Computed values

[r²SCAN+rVV10] bare Pt(111), reaction Ru(tmm)(CO)3 → Ru(tmm)(CO)2* + CO* (Ru(tmm)(CO)3 = tricarbonyl(trimethylenemethane)ruthenium) at a full inhibitor layer of bis(dimethylamino)dimethylsilane (bound by SiMe2(NMe2)2 → SiC6H17N2* + ½ H2; 1.2 per nm²), 1.67 nm² cell: QTAIM charge of the reacting Pt atom at the transition state = -0.02 e, QTAIM charge of the reacting Ru atom at the transition state = 0.81 e, QTAIM charge of the reacting C atom at the transition state = 0.68 e